Simulation summary

When Pt at the Σ13 (510)[001] STGB in bcc Mo (substituting for Mo 1.3 Å from the boundary plane, one solute atom per 0.76 nm²) is calculated with DFT-r2SCAN (remark: this method missed its lab check), the E_seg relative to a substitutional site in bulk Mo (negative if bound) is -0.99 eV.